Calculations on HfNi6Ge3Si3 (P-6m2) (-2.25% biaxial strain in the (0001) plane) with PW91 yield a calculated band gap E_g of 0.00 eV. With r²SCAN+rVV10, we obtain for ScSbSe₂Te (R3m, no. 160) a hole conductivity effective mass (directional harmonic mean) of 0.174 m_e.